Simulation summary

With r2SCAN, we obtain for SnSi7 in No. 115 a Debye temperature from elastic wave velocities of 528.1 K.
Calculations on BaPbO2 in No. 123 with HSE06 yield a Debye temperature from elastic wave velocities of 277.1 K.
With PBEsol, we obtain for RuNi3 in No. 221 (on the lattice of RuPd3) a Debye temperature from elastic wave velocities of 308.7 K.
With PBEsol, we obtain for Ca4AsS2Cl in No. 139 a Debye temperature from elastic wave velocities of 394.2 K.